{"formula": "Ge13Ir4Nd3", "sg": "Pm-3n", "xc": "r2SCAN", "distance between the nearest iridium and germanium atoms [Å]": 2.51, "minimum Ge–Ge interatomic distance [Å]": 2.63, "distance between the nearest neodymium and germanium atoms [Å]": 3.19}
{"formula": "AgBr6Fr2Lu", "sg": "Fm-3m", "xc": "r2SCAN+rVV10", "distance between the nearest lutetium and bromine atoms [Å]": 2.73, "distance between the nearest silver and bromine atoms [Å]": 2.83, "distance between the nearest francium and bromine atoms [Å]": 3.93}
{"formula": "ordered ZrSb0.5As0.25P0.25", "sg": "P-3m1", "xc": "r2SCAN", "distance between the nearest zirconium and phosphorus atoms [Å]": 2.62, "distance between the nearest zirconium and arsenic atoms [Å]": 2.68, "distance between the nearest zirconium and antimony atoms [Å]": 2.95}
{"formula": "C12H14Cl8N2Sb2", "sg": "P-1", "xc": "r2SCAN+rVV10", "distance between the nearest hydrogen and carbon atoms [Å]": 1.08, "distance between the nearest nitrogen and carbon atoms [Å]": 1.34, "minimum C–C interatomic distance [Å]": 1.37, "distance between the nearest antimony and chlorine atoms [Å]": 2.42, "distance between the nearest hydrogen and chlorine atoms [Å]": 2.49}
{"formula": "SrCaNp2O8", "sg": "P2/c", "xc": "r2SCAN", "distance between the nearest neptunium and oxygen atoms [Å]": 1.95, "distance between the nearest calcium and oxygen atoms [Å]": 2.39, "distance between the nearest strontium and oxygen atoms [Å]": 2.52}
{"formula": "Pd3Sb2Sn", "sg": "P21/m", "xc": "r2SCAN", "distance between the nearest palladium and antimony atoms [Å]": 2.68, "distance between the nearest palladium and tin atoms [Å]": 2.72}
{"formula": "Nb2PdS4Se2", "sg": "C2/m", "xc": "r2SCAN+rVV10", "distance between the nearest palladium and sulfur atoms [Å]": 2.33, "distance between the nearest niobium and sulfur atoms [Å]": 2.47, "distance between the nearest niobium and selenium atoms [Å]": 2.64}
{"formula": "Cl9Cs3Np2", "sg": "R-3c", "xc": "r2SCAN+U", "distance between the nearest neptunium and chlorine atoms [Å]": 2.67, "distance between the nearest cesium and chlorine atoms [Å]": 3.69}
{"formula": "LiSiF5", "sg": "C2/c", "xc": "r2SCAN", "distance between the nearest silicon and fluorine atoms [Å]": 1.65, "distance between the nearest lithium and fluorine atoms [Å]": 1.84}
{"formula": "Cu2O4Ra", "sg": "I41/a", "xc": "r2SCAN", "distance between the nearest copper and oxygen atoms [Å]": 1.84, "distance between the nearest radium and oxygen atoms [Å]": 2.77}
{"formula": "PdPtRh2", "sg": "P4mm", "xc": "r2SCAN", "minimum Rh–Rh interatomic distance [Å]": 2.63, "minimum Pd–Pd interatomic distance [Å]": 2.73, "minimum Pt–Pt interatomic distance [Å]": 2.73}
{"formula": "GeNi2Sr", "sg": "Pmmn", "xc": "r2SCAN", "distance between the nearest nickel and germanium atoms [Å]": 2.38, "distance between the nearest strontium and nickel atoms [Å]": 2.98}
{"formula": "Ti2CrCo", "sg": "Fm-3m", "xc": "r2SCAN", "distance between the nearest titanium and cobalt atoms [Å]": 2.63, "distance between the nearest titanium and chromium atoms [Å]": 2.63}
{"formula": "At6CaMg2", "sg": "C2/m", "xc": "r2SCAN+rVV10", "distance between the nearest magnesium and astatine atoms [Å]": 3.03, "distance between the nearest calcium and astatine atoms [Å]": 3.18}
{"formula": "RhTi2", "sg": "Cmcm", "xc": "r2SCAN", "distance between the nearest titanium and rhodium atoms [Å]": 2.68}
{"formula": "SrCu9Sn4", "sg": "I4/mcm", "xc": "r2SCAN", "minimum Cu–Cu interatomic distance [Å]": 2.53, "distance between the nearest copper and tin atoms [Å]": 2.60, "distance between the nearest strontium and tin atoms [Å]": 3.51}
{"formula": "Cr3MgO9", "sg": "Cc", "xc": "r2SCAN+U", "distance between the nearest chromium and oxygen atoms [Å]": 1.60, "distance between the nearest magnesium and oxygen atoms [Å]": 2.05}
{"formula": "potassium trivanadate", "sg": "P21/m", "xc": "r2SCAN", "distance between the nearest vanadium and oxygen atoms [Å]": 1.59, "distance between the nearest potassium and oxygen atoms [Å]": 2.73}
{"formula": "AlCrIr2", "sg": "P4/mmm", "xc": "r2SCAN", "distance between the nearest iridium and aluminum atoms [Å]": 2.58, "distance between the nearest iridium and chromium atoms [Å]": 2.66}
{"formula": "HfSc4Y", "sg": "Amm2", "xc": "r2SCAN", "minimum Sc–Sc interatomic distance [Å]": 3.20, "distance between the nearest scandium and hafnium atoms [Å]": 3.21, "distance between the nearest yttrium and scandium atoms [Å]": 3.32}
{"formula": "Yb3Ni7B2", "sg": "P63/mmc", "xc": "r2SCAN", "distance between the nearest nickel and boron atoms [Å]": 2.01, "minimum Ni–Ni interatomic distance [Å]": 2.49, "distance between the nearest ytterbium and nickel atoms [Å]": 2.88}
{"formula": "Sc2RhPt", "sg": "P4/mmm", "xc": "r2SCAN", "distance between the nearest scandium and platinum atoms [Å]": 2.81, "distance between the nearest scandium and rhodium atoms [Å]": 2.81}
{"formula": "BBr3Tl", "sg": "P21/c", "xc": "r2SCAN+rVV10", "minimum B–B interatomic distance [Å]": 1.70, "distance between the nearest boron and bromine atoms [Å]": 2.06, "distance between the nearest thallium and bromine atoms [Å]": 3.37}
{"formula": "SrSb2Te4", "sg": "Cmcm", "xc": "r2SCAN+rVV10", "distance between the nearest antimony and tellurium atoms [Å]": 2.98, "distance between the nearest strontium and tellurium atoms [Å]": 3.23}